[SCAN] cubic Mo3Al2C (P4132), thallium atom occupying an aluminum lattice site, 1 of 8 replaced: N(E) within ~0.4 eV of E_F = 0.616 states/eV per atom
[EAM (force field)] Ta3Mo2Fe (P4/mmm): Voigt–Reuss–Hill shear modulus = 74.99 GPa, modulus of elasticity (Hill average) = 199.8 GPa, elastic constant C11 = 265.5 GPa, elastic constant C12 = 163.7 GPa, elastic constant C13 = 158.5 GPa, elastic constant C33 = 289.8 GPa
[HSE] perovskite YTiO3 (remark: doubtful: differences from other cells or methods may come from unequal k-meshes, smearings or other settings): largest local spin magnetic moment μ_spin = 0.844 μ_B; vs experiment: ordered moment = 0.77 μB (powder, for Ti, low temperature, neutron diffraction)
[WC] Mg4PdZn2 (R-3m), (0001) surface, 21.6 Å film: N(E) within ~0.2 eV of E_F = 0.366 states/eV per atom